* the Σ39 (111) twist grain boundary in fcc Cu: PBEsol (remark: not checked against measurements) interfacial work of separation 2.87 J/m2
* the reaction SiH2I2* → SiHI2* + H* on Si-terminated tetragonal MoSi2(112) precovered with 16.9 Si per nm², 1.24 nm² cell: r2SCAN+rVV10//rev-vdW-DF2 (remark: the same calculation in rev-vdW-DF2 missed its lab check on clean surfaces' barriers; the layer has a lower arrangement that the search missed; the surface itself rearranges; counts from the reactant's rearranged layer; a lower path, on which other bonds change too, may exist; the clean surface was searched harder than the layer) transition-state destabilization relative to the clean surface, both energies referenced to the gas (positive = less stable) 0.05 eV
* amorphous multicomponent oxide with In, Ga and Zn cations in a mole ratio of 1:1:2, O atom (bonded to 1 Ga and 2 Zn; 3.87 Å from the defect) at interstitial H (charge +1; as a hydroxyl; nearest metals Zn at 2.6 Å, In at 2.6 Å, In at 2.8 Å, Zn at 2.8 Å and Ga at 3.0 Å): r²SCAN (remark: such values missed their lab check; a learned potential made the glass) oxygen-17 quadrupolar coupling C_Q 5.06 MHz, asymmetry parameter of the nuclear quadrupole interaction 0.16
* trigonal lithium metaniobate, W_i: HSE06 (remark: a lower state may be missing; spin-orbit coupling matters here, and is left out; less sure for a partly filled d or f shell; a charge may not be stable; the host's gap is unsure; the guest may have taken a host atom's site; this method missed its lab check) transition level ε(+2/+1) measured from the VBM 4.21 eV, transition level ε(+2/+1) measured down from the CBM 1.02 eV
* bare germanium (001) wafer surface, 2×1 reconstructed, reaction Si2H6(g) → Si2H5* + H* (dissociative adsorption; Si2H5 goes to the Sn atom and H to the Ge atom) at neighbouring atoms of two dimers in one row (bare Ge and bare Sn), 2.56 nm² surface cell: HSE06-D3(BJ)//r2SCAN+rVV10 (remark: r2SCAN+rVV10 missed its lab check on barriers) transition-state energy relative to the adsorbed state 0.85 eV, apparent activation energy (TS relative to the separated reactants) 0.10 eV, Ea,rev 1.34 eV, effective energy barrier (largest climb from any state to any later state on the path) 0.85 eV
* ScNi2Ga (Fm-3m): TASK (remark: not checked against measurements) SF, summed over both spins 35.0 Å⁻², mean Fermi velocity vF 5.49 ×10⁵ m/s, N(EF) 0.541 states/(eV atom)
* gaseous GeMe3(StBu), name: (tert-butanethiolato)trimethylgermane: ωB97M-V without VV10//ωB97X-D3(BJ) electric dipole moment 1.71 D
* the gas-phase reaction SnCl3(NMe2) → SnHCl3 + MeN=CH2: PBE0-D3(BJ) (remark: not checked against measurements) reaction enthalpy ΔHr at T = 298 K 106.9 kJ/mol, reaction entropy at 298 K and 1 bar 162 J/(mol K)
* Sr + In system (two neutral atoms in free space), In → Sr (at rest), vs. E_lab, classical scattering on the repulsive part of V(r), lowest state found: scalar-relativistic r2SCAN (remark: not checked against measurements) nuclear stopping power per unit atomic number density at 231 eV 597 eV Å², nuclear stopping power per unit atomic number density at 693 eV 1100 eV Å², nuclear stopping power per unit atomic number density at 2310 eV 2050 eV Å², nuclear stopping power per unit atomic number density at 6931 eV 3240 eV Å²
* the reactant complex of the gas-phase reaction MoOCl4 + SiH3OH → MoO(OSiH3)Cl3 + HCl, singlet; second reactant: a molecular model of a lone silanol, in its smallest model; surface modeled: silica: ωB97X-D3(BJ) r(Mo–Cl) of the scissile bond 2.30 Å, molybdenum-chlorine bond order from Mayer analysis for the bond that the reaction breaks 1.04, r(H–O) of the scissile bond 0.96 Å, hydrogen-oxygen bond order from Mayer analysis for the bond that the reaction breaks 0.92, molybdenum–oxygen distance for the bond that the reaction forms 2.39 Å, Mayer bond order of the Mo–O bond formed in the reaction 0.22
* gas-phase ion-pair formation e⁻ + Ni(EtCp) → Ni⁺ + EtCp⁻ + e⁻: CCSD(T)//ωB97X-D3(BJ) (remark: not checked against measurements) Eth (thermochemical, 0 K) 9.07 eV
* cobalt disilicide (No. 225), freestanding 1.88-nm-thick (110)-oriented thin film, 10 monolayers: PBEsol on rescaled r2SCAN geometries N(EF) 0.378 states/(eV atom)
* Zn(C2H5)* + H* → Zn* + C2H6* on the Rh(111) surface: RPBE//rev-vdW-DF2 (remark: this method puts whole depositions too far uphill) energy change of the surface reaction, each species adsorbed on its own 0.02 eV
* gas-phase dissociative electron attachment e⁻ + MeCp → C6H6⁻ (SMILES CC1=CC=C[C]1) + H, parent molecule: methylcyclopentadienyl radical: ωB97M-V//ωB97X-D3(BJ) (remark: not checked against measurements) Eth (thermochemical, 0 K) 3.27 eV
* HCN adsorbed on Si-terminated C54-TiSi2(111): detailed balance with unit sticking on r2SCAN+rVV10//rev-vdW-DF2 (remark: the same calculation in rev-vdW-DF2 missed its lab check on binding energies) log10 k_des(200 °C) in s⁻¹ 0.1, log10 k_des(300 °C) in s⁻¹ 3.1, log10 k_des(400 °C) in s⁻¹ 5.2
* tetragonal titanium(II) hydride: PBEsol + Boltzmann transport with electron-phonon scattering (remark: the same calculation in r2SCAN missed its lab check) ρph along the a axis at 295 K 27.0 μΩ cm, phonon-limited electrical resistivity along c at 295 K 25.5 μΩ cm, 295 K lattice-scattering resistivity ρph (harmonic mean over the three principal axes) 26.4 μΩ cm, EMFP at 295 K (ρλ product / phonon-limited resistivity) 5.44 nm
* bare WC(0001), ending in W, surface W atom (bonded to 6 C; 2.8 Å below the surface's top heavy atom; one of 12 alike): r2SCAN+rVV10 smallest bonded W–C distance 2.20 Å, maximum bond distance r_max(W–C) 2.21 Å
* NiSi2 (Fm-3m), randomly placed Si atoms on Ni sites, 2.9 per 100 lattice sites, or 9% of the Ni sites: PBEsol shortest Ni–Ni distance 3.68 Å, shortest Ni–Si distance 2.27 Å, shortest Si–Si distance 2.41 Å
* α-cristobalite SiO2(101) with 4.9 Si-H per nm², reaction Si-H* + aniline → Si-NHPh* + H2, 1.63 nm² cell, gas at 10 Pa: transition-state theory on rev-vdW-DF2//r2SCAN+rVV10 (remark: this method missed its lab check on sticking probabilities) activation energy for reaction out of the adsorbed state from the Arrhenius equation at 250 °C 1.76 eV, log10(k/s⁻¹) from the adsorbed state at 250 °C -5.0, log10(k_−1/s⁻¹) for the reverse step at 250 °C -11.9, log10 of the reactive uptake coefficient at 250 °C -18.6
* an extra Au atom in amorphous Ti42Si8N50, relaxed from the largest voids, mean over sites: PBEsol on r2SCAN geometries (remark: the same calculation in r2SCAN missed its lab check; a learned potential made the glass; the glass settled further at some sites; single hops understate the barrier to diffusion) lowest barrier for a single hop 1.87 eV, solution energy at the easiest hop's saddle against bulk Au 2.25 eV
* O-terminated TiN(111) with 1 ML O on the sites of the next N layer and H on 1/3 of the O atoms, reaction O-H* + butanal → O-(butanal·H)*, 0.93 nm² supercell: rev-vdW-DF2//r2SCAN+rVV10 (remark: not checked against measurements) energy of the adsorbed products relative to the separated reactants, with surface annealing -0.75 eV
* dititanium nitride (No. 136), C_i, lowest-energy site, C referenced to CH4 with H2 as by-product: PBEsol on rescaled r2SCAN geometries (remark: not checked against measurements; the lowest interstitial has a host atom off its site, which may take a high barrier to reach; in the undisturbed crystal it would dissolve less, bind to vacancies much more strongly and perhaps move faster) heat of solution without zero-point correction 0.87 eV, energy of dissolution (r2SCAN ZPVE included) 0.33 eV
* amorphous InGaZnO4, O atom (bonded to 1 In and 3 Zn; 3.88 Å from the defect) at an O vacancy (charge 0; the missing O was bonded to 1 In, 1 Ga and 1 Zn; nearest metals In at 1.6 Å, Ga at 1.6 Å, Zn at 2.7 Å, Zn at 3.1 Å and Ga at 3.4 Å): HSE06 on r2SCAN geometries (remark: such values missed their lab check; a learned potential made the glass) oxygen-17 quadrupolar coupling C_Q -1.15 MHz
* amorphous multicomponent oxide with In, Ga and Zn cations in a mole ratio of 1:1:4, O atom (neighbours Ga at 1.79 Å (which has 4 O), Zn at 1.93 Å (4 O), Zn at 1.94 Å (4 O); 3.59 Å from the defect) at an O vacancy (charge +2; the missing O was bonded to 1 In, 1 Ga and 2 Zn; nearest metals Ga at 2.0 Å, Zn at 2.1 Å, Zn at 2.6 Å, In at 2.7 Å and Zn at 3.2 Å): r2SCAN ΔSCF (remark: not checked against measurements; a learned potential made the glass; includes a lasting rearrangement of the glass; without the cell's charged background, about 0.2 eV higher per unit of positive charge) O 1s core-level shift (CLS) from the mean O binding energy in the pristine film 0.05 eV
* monoclinic HfO2 (P21/c), Ti on Hf's site, charge +1, spin 1/2, about C1 symmetry, nucleus: O with 3 Hf at 2.05 to 2.12 Å, 2.73 Å from the atom with the most spin: HSE06 isotropic ¹⁷O hyperfine constant A_iso -2.31 MHz, ¹⁷O anisotropic hfi parameter (A∥ − a)/2 -3.88 MHz, ¹⁷O NQCC -0.62 MHz, nuclear quadrupole coupling asymmetry η 0.72, net unpaired spin inside the atomic Voronoi polyhedron 0.020 electrons, Np↑ − Np↓ in the atom's PAW sphere 0.019 electrons
* bare W(110), N atom (in C5H15N2Si; bonded to 2 C and Si, and to W of the surface) of reacted SiMe2(NMe2)2 (split into C5H15N2Si (on W) and CH3 (on W)), coverage 0.88 per nm²: RPBE ΔSCF on r2SCAN+rVV10 geometries (remark: its lab check passed, but had no case like this; other products may be lower) N 1s BE (vs. EF, one-point calibration to experiment) 399.01 eV
* amorphous multicomponent oxide with In, Ga and Zn cations in a mole ratio of 3:1:1, O atom (bonded to 2 In and 1 Ga at 1.83 to 2.10 Å), no defects, quench #3: HSE06 on r2SCAN geometries (remark: such values missed their lab check; a learned potential made the glass) oxygen-17 quadrupolar coupling C_Q 4.26 MHz
* Sn(NMe2)4 adsorbed on amorphous Si3N4 with 4.3 NH2 and 4.3 NH per nm², 0.86 intact molecules per nm²: r2SCAN+rVV10 (remark: partly dissociated, with a bond stretched by over 18%; one small patch, and a learned potential made the glass; the surface is metastable, as it has a lower form; a bond of the surface opens) closest bonding distance of adsorbate Sn to surface N 2.25 Å, closest bonding distance of adsorbate N to surface Si 1.83 Å, shortest H-bond distance r(H···N), surface-donated 2.37 Å, maximum change in Sn–N bond length upon adsorption 0.367 Å, maximum change in C–N bond length upon adsorption 0.029 Å, maximum change in C–H bond length upon adsorption -0.013 Å
* decomposition of N2* to 2 N* on Al-terminated Al3Ti(110): harmonic transition-state theory on RPBE//rev-vdW-DF2 log10 kb (s⁻¹ per site, unit coverages) at 300 °C -5.2, log10 γ at 300 °C, γ = reaction probability per gas-surface collision -7.6
* boron on Si sites in the tetragonal MoSi2(110) / Ti-terminated TiN(111) coincidence interface, substitution at the most compressed Si site, coverage one solute per 0.71 nm², 4 and 9 surface cells matched, relative rotation 0.1°, TiN strained 0.9% and 0.6%: r²SCAN (remark: not checked against measurements; an idealized interface, with no sites tried inside the TiN) segregation energy from substitutional solution in the MoSi2 bulk (negative when the solute is bound) -0.96 eV
* gaseous HfF4(OH2)⁺, doublet, in loosely held pieces, cation of: aquatetrafluorohafnium: ωB97X-D3(BJ) (remark: DFT may falsely share the charge between the ion's pieces) shortest Hf–F interatomic distance 1.872 Å, r(Hf-O) 4.390 Å
* Mo(110)-(2×1) with 0.5 ML of O in threefold hollow sites, Ga atom (bonded to 3 C, and to O of the surface) of intact adsorbed GaEt3, adsorption density 0.89 nm⁻²: PBEsol ΔSCF on r2SCAN+rVV10 geometries (remark: its lab check passed, but had no case like this; its calibration, in a metal, may not carry over; at best metastable, as a reacted form is lower) Ga 2p3/2 BE (vs. EF, one-point calibration to experiment) 1115.70 eV